[r²SCAN+rVV10//rev-vdW-DF2] RuO(EtCp) adsorbed on Ru(0001) (remark: the same calculation in rev-vdW-DF2 missed its lab check): formation energy (against Ru(s), CH4(g), H2O(g) and H2(g)) = 6.50 eV
[optB88-vdW//rev-vdW-DF2] the reaction BH2Cl* → BH2* + Cl* on Mo(111) (remark: not checked against measurements): reaction energy (each species adsorbed separately) = -1.05 eV
[LAK on r²SCAN geometries] amorphous oxide of Ga and Zn in the atomic ratio 1:2, H atom (of a hydroxyl; nearest O at 0.972 and 2.23 Å; its O has Zn at 2.03 Å (which has 4 O), Zn at 2.12 Å (4 O), Zn at 2.13 Å (4 O)) at interstitial H (charge +1; as a hydroxyl; nearest metals Zn at 2.5 Å, Zn at 2.5 Å, Zn at 2.5 Å, Zn at 2.9 Å and Ga at 2.9 Å) (remark: such values missed their lab check, which had only other elements; a learned potential made the glass): quadrupole coupling C_Q of ²H = 0.281 MHz, field-gradient asymmetry η = 0.04
[PBEsol (partly with r²SCAN force constants) + T-matrix and Boltzmann transport] beta-Si3N4 (P63/m), P on N's site, 6h N site, charge +1, 1 unpaired electron, no free-carrier scattering, 1e20 defects/cm³, averaged over directions (remark: the same calculation in r2SCAN missed its lab check on dopants that give free carriers; the defect's scattering is probably a little low; leaves out scattering by the defect's spin or reorientation; this method makes the pure crystal's conductivity far too high; a defect's relative effect may be much too large; rough, as an atom is too loosely held to be harmonic): reduction of the lattice thermal conductivity at 300 K = 61 %
[ωB97X-D3(BJ)] gaseous SiH2(OSiH3), name: dihydrido(siloxo)silicon: Si-H distance (center to ligand) = 1.493 Å, Si-O distance (center to ligand) = 1.642 Å, H-Si-H angle (at the central atom) = 110 degrees, smallest H-Si-O angle (at the central atom) = 108 degrees, largest H-Si-O angle (at the central atom) = 110 degrees
[B3LYP-D4/C-PCM with no outer waters] [Al(C₄H₄O₄)(H₂O)₅]⁺(aq), octahedral, singlet, ligand bound by 1 carboxyl O; ligand, in any protonation state: succinate: bond length from Al to the ligand's carboxyl O = 1.837 Å, shortest bond length from Al to water = 1.916 Å, longest bond length from Al to water = 1.941 Å
[r²SCAN+rVV10] atomic O adsorbed on α-cristobalite SiO2(101) with 4.9 NH2 per nm², 0.61 adsorbates per nm² (remark: not checked against measurements; the surface is metastable, as it has a lower form; at best metastable, as a reacted form is lower in r2SCAN+rVV10): adsorption energy (negative if bound) = -2.05 eV, adsorption energy (against half a free O2 molecule) = 0.79 eV
[r²SCAN+rVV10] bare monoclinic HfO2(-111), top Hf atom (originally bonded to 6 O) carrying 4 acac (the surface has 4 H on its O atoms), 1.31 nm² cell (remark: a state may be metastable; crowded by its periodic images): Bader charge of the Hf atom = 2.77 e, total Bader charge of the ligands = -2.96 e, outward displacement of the Hf atom = 2.04 Å, length of the Hf atom's shortest bond to the surface = 1.99 Å, number of the Hf atom's remaining bonds to the surface = 2